With rev-vdW-DF2, we obtain for the reaction Ti(N(CH3)2)2Cl2* → Ti(N(CH3)2)2Cl* + Cl* on Al-terminated γ-TiAl(110) precovered with 3.7 N(CH3)2 per nm² (1.37 nm² cell) (remark: this method missed its lab check on clean surfaces' barriers; the program warned about an electronic state; the layer rearranges into a higher form than its reference, and a lower one may exist; it binds differently on the clean surface) an E_TS(covered) − E_TS(clean), both relative to the gas phase of 2.54 eV.
Calculations on the reaction Ir(MeCp)(cod)* → Ir(cod)* + (MeCp)* on Ir(211) precovered with 1.1 (MeCp) per nm² (1.82 nm² cell, cod: 1,5-cyclooctadiene) with optB88-vdW//rev-vdW-DF2 (remark: the same calculation in rev-vdW-DF2 missed its lab check on clean surfaces' barriers; it binds differently on the clean surface) yield an E_TS(covered) − E_TS(clean), both relative to the gas phase of 0.48 eV.
With rev-vdW-DF2, we obtain for the elementary step SiH3CH3* → SiH2CH3* + H* on NiSi2(111) (Si termination) with CO pre-adsorbed at 7.8 per nm² (1.15 nm² cell) (remark: this method missed its lab check on clean surfaces' barriers; the layer has a lower arrangement that the search missed; the surface itself rearranges; the layer is metastable; it binds differently on the clean surface) an E_TS(covered) − E_TS(clean), both relative to the gas phase of -0.33 eV.
With RPBE//rev-vdW-DF2, we obtain for Si2Cl6* → SiCl2SiCl3* + Cl* over Si-terminated CoSi2(111) in the presence of 1.3 iPr-amd per nm² (1.49 nm² cell, iPr-amd: N,N'-diisopropylacetamidinate) (remark: the clean surface's cell may differ in width) an E_TS(covered) − E_TS(clean), both relative to the gas phase of 0.45 eV.
Calculations on the reaction Cu(hfac)(cod)* → Cu(cyclo[CH2CH2CHCHCH2CHCHCH])(hfac)* + H* on Al-terminated θ-CuAl2(001) precovered with 3.8 C2H5 per nm² (1.83 nm² cell, cod: 1,5-cyclooctadiene, hfac: hexafluoroacetylacetonate) with rev-vdW-DF2 (remark: this method missed its lab check on clean surfaces' barriers; the surface itself rearranges; the layer rearranges into a higher form than its reference, and a lower one may exist; it binds differently on the clean surface) yield an E_TS(covered) − E_TS(clean), both relative to the gas phase of 0.98 eV.
Calculations on the reaction Ni(dmap)2* → Ni(CH3N(CH3)CH2C(CH3)O)(dmap)* + H* on Al/Ni-terminated NiAl(110) precovered with 12.2 Al per nm² (1.64 nm² cell, dmap: 1-dimethylamino-2-propoxide) with rev-vdW-DF2 (remark: this method missed its lab check on clean surfaces' barriers; the clean surface was searched harder than the layer; only an estimate, as no saddle converged; further bonds break past the saddle) yield an E_TS(covered) − E_TS(clean), both relative to the gas phase of -0.13 eV.
Calculations on the reaction Sc(Me-amd)Cp2* → ScCp2* + Me-amd* on Al/Sc-terminated Al3Sc(111) precovered with 10.3 Sc per nm² (2.03 nm² cell, Me-amd: N,N'-dimethylacetamidinate) with optB88-vdW//rev-vdW-DF2 (remark: the same calculation in rev-vdW-DF2 missed its lab check on clean surfaces' barriers; the barrier may be far too high, as the path may not begin at the reactant's lowest pose; it binds differently on the clean surface; the clean surface's value is doubtful) yield an E_TS(covered) − E_TS(clean), both relative to the gas phase of -2.08 eV.
Calculations on MoF6* → MoF5* + F* on the Si-terminated tetragonal MoSi2(112) surface with 6.5 CH3/nm² preadsorbed (1.24 nm² cell) with optB88-vdW//rev-vdW-DF2 (remark: the same calculation in rev-vdW-DF2 missed its lab check on clean surfaces' barriers; the layer has a lower arrangement that the search missed; the saddle has no imaginary mode on a rigid slab; the surface itself rearranges; the layer rearranges into a higher form than its reference, and a lower one may exist; may include a further rebuilding of the surface; the saddle is mainly another motion than the bond's breaking; the clean surface's value is doubtful) yield an E_TS(covered) − E_TS(clean), both relative to the gas phase of 1.65 eV.
Calculations on the reaction SiH3Cl* → SiH2Cl* + H* on Si-terminated MnP-type RhSi(011) (axes b < a < c) precovered with 4.4 CH2CHCH2 per nm² (1.58 nm² cell) with optB88-vdW//rev-vdW-DF2 (remark: the same calculation in rev-vdW-DF2 missed its lab check on clean surfaces' barriers; the layer rearranges into a higher form than its reference, and a lower one may exist; DFT didn't follow the whole path; it binds differently on the clean surface) yield an E_TS(covered) − E_TS(clean), both relative to the gas phase of 0.88 eV.
Calculations on the dissociation of adsorbed Si3H8 into adsorbed SiH3SiH2SiH2 and H on the Si-terminated C54-TiSi2(111) surface precovered with 4.4 CH3CH(CH3)O/nm² (1.36 nm² cell) with r2SCAN+rVV10//rev-vdW-DF2 (remark: the same calculation in rev-vdW-DF2 missed its lab check on clean surfaces' barriers; the layer has a lower arrangement that the search missed; the saddle has no imaginary mode on a rigid slab; the surface itself rearranges; counts from the reactant's rearranged layer; the top may be too high, as its layer is in a higher form than the reactant's; the search may have missed a lower arrangement of the layer; the barrier may be too low, as DFT didn't follow the whole path; it binds differently on the clean surface) yield an E_TS(covered) − E_TS(clean), both relative to the gas phase of 2.18 eV.
Calculations on the reaction Ru(Me-amd)2(CO)2* → Ru(CH3NC(CH3)NCH2)(Me-amd)(CO)2* + H* on Ru(0001) precovered with 15.7 Zn per nm² (1.59 nm² cell, Me-amd: N,N'-dimethylacetamidinate) with RPBE//rev-vdW-DF2 (remark: the clean surface was searched harder than the layer; it binds differently on the clean surface) yield an E_TS(covered) − E_TS(clean), both relative to the gas phase of 2.12 eV.
With optB88-vdW//rev-vdW-DF2, we obtain for the reaction H2* → 2 H* on Si-terminated TaSi2(10-12) precovered with 15.7 H per nm² (1.53 nm² cell) (remark: the same calculation in rev-vdW-DF2 missed its lab check on clean surfaces' barriers; the layer has a lower arrangement that the search missed; the surface itself rearranges; counts from the reactant's rearranged layer; the search may have missed a lower arrangement of the layer; DFT didn't follow the whole path; the clean surface's value is doubtful) an E_TS(covered) − E_TS(clean), both relative to the gas phase of 0.46 eV.
With r2SCAN+rVV10//rev-vdW-DF2, we obtain for the reaction Rh(MeCp)(chd)* → Rh(MeCp)* + chd* on Rh(111) precovered with 10.2 H per nm² (1.57 nm² cell, chd: 1,3-cyclohexadiene) (remark: the same calculation in rev-vdW-DF2 missed its lab check on clean surfaces' barriers; the saddle is mainly another motion than the bond's breaking; the slab's lower magnetic state isn't used; the clean surface's value is doubtful) an E_TS(covered) − E_TS(clean), both relative to the gas phase of 0.61 eV.
With RPBE//rev-vdW-DF2, we obtain for the elementary step chd* → cyclo[CH2CHCHCHCHCH]* + H* on Mo(110) with coadsorbed C6H6 at 1.7 per nm² (1.75 nm² cell, chd: 1,3-cyclohexadiene) (remark: the clean surface's cell may differ in width) an E_TS(covered) − E_TS(clean), both relative to the gas phase of 0.44 eV.
With RPBE//rev-vdW-DF2, we obtain for the reaction AlCl3* → AlCl2* + Cl* on Al-terminated Al3Ti(110) precovered with 8.6 CH3 per nm² (1.4 nm² cell) (remark: the layer has a lower arrangement that the search missed; the barrier may be far too high, as the path may not begin at the reactant's lowest pose; the surface itself rearranges; counts from the reactant's rearranged layer; the top may be too high, as its layer is in a higher form than the reactant's; the layer is metastable; only an estimate, as no saddle converged; it binds differently on the clean surface) an E_TS(covered) − E_TS(clean), both relative to the gas phase of 4.46 eV.
With optB88-vdW//rev-vdW-DF2, we obtain for the reaction Ru(tmm)(CO)3* → Ru(CH2C(CH)CH2)(CO)3* + H* on Al-terminated RuAl(100) precovered with 1.9 tmm per nm² (1.61 nm² cell, tmm: trimethylenemethane) (remark: the same calculation in rev-vdW-DF2 missed its lab check on clean surfaces' barriers; it binds differently on the clean surface) an E_TS(covered) − E_TS(clean), both relative to the gas phase of -0.16 eV.
With rev-vdW-DF2, we obtain for the elementary step Si2H6* → SiH3SiH2* + H* on NiSi(111) (Ni/Si termination, CO precoverage 8.6 nm⁻²) (1.16 nm² cell) (remark: this method missed its lab check on clean surfaces' barriers; the surface itself rearranges; the layer rearranges into a higher form than its reference, and a lower one may exist; it binds differently on the clean surface; the clean surface's value is doubtful) an E_TS(covered) − E_TS(clean), both relative to the gas phase of 1.31 eV.
With rev-vdW-DF2, we obtain for the reaction CoCp2* → Co(cyclo[CCHCHCHCH])(Cp)* + H* on Co/Si-terminated CoSi(100) precovered with 6.4 Cl per nm² (1.56 nm² cell) (remark: this method missed its lab check on clean surfaces' barriers; it binds differently on the clean surface) an E_TS(covered) − E_TS(clean), both relative to the gas phase of -0.26 eV.
Calculations on the reaction Si2H6* → SiH3SiH2* + H* on Si-terminated IrSi(011) (axes b < a < c) precovered with 4.4 PF3 per nm² (1.57 nm² cell) with optB88-vdW//rev-vdW-DF2 (remark: the same calculation in rev-vdW-DF2 missed its lab check on clean surfaces' barriers; the saddle has no imaginary mode on a rigid slab; it binds differently on the clean surface) yield an E_TS(covered) − E_TS(clean), both relative to the gas phase of -0.06 eV.
Calculations on SiH2Cl2* → SiHCl2* + H* on the Ni-terminated δ-Ni2Si(100) surface (b < a < c setting) with 13.4 Si/nm² preadsorbed (1.05 nm² cell) with optB88-vdW//rev-vdW-DF2 (remark: the same calculation in rev-vdW-DF2 missed its lab check on clean surfaces' barriers; the surface itself rearranges; it binds differently on the clean surface) yield an E_TS(covered) − E_TS(clean), both relative to the gas phase of 1.82 eV.
Calculations on the dissociation of adsorbed SiCl2 into adsorbed SiCl and Cl on the C-covered, Si-terminated Mo3Si(110) surface (8.9 C nm⁻²) (1.35 nm² cell) with r2SCAN+rVV10//rev-vdW-DF2 (remark: the same calculation in rev-vdW-DF2 missed its lab check on clean surfaces' barriers; the saddle has no imaginary mode on a rigid slab; the surface itself rearranges; may include a further rebuilding of the surface) yield an E_TS(covered) − E_TS(clean), both relative to the gas phase of 0.57 eV.